Simulation summary

Ta4ZnAlC2 (P-6m2)
functional: r²SCAN
shear modulus of elasticity: 113 GPa
Young's modulus E: 285 GPa
ν: 0.26
mass density: 12.2 g/cm^3
bulk modulus of elasticity: 199 GPa
universal anisotropy index (5G_V/G_R + K_V/K_R − 6): 0.05

La2PdGe2 (C2/m)
functional: r²SCAN
shear modulus of elasticity: 34.8 GPa
Young's modulus E: 90.5 GPa
ν: 0.30
mass density: 7.09 g/cm^3
bulk modulus of elasticity: 74.2 GPa
universal anisotropy index (5G_V/G_R + K_V/K_R − 6): 0.39

MgHfNb₂N₄ (P2/m)
functional: r²SCAN
shear modulus of elasticity: 151 GPa
Young's modulus E: 383 GPa
ν: 0.26
mass density: 8.58 g/cm^3
bulk modulus of elasticity: 270 GPa
universal anisotropy index (5G_V/G_R + K_V/K_R − 6): 0.65

ordered Ba₀.₅Sr₁.₅Zn (C2/m)
functional: r²SCAN
shear modulus of elasticity: 4.5 GPa
Young's modulus E: 12.0 GPa
ν: 0.35
mass density: 3.45 g/cm^3
bulk modulus of elasticity: 11.7 GPa
universal anisotropy index (5G_V/G_R + K_V/K_R − 6): 2.1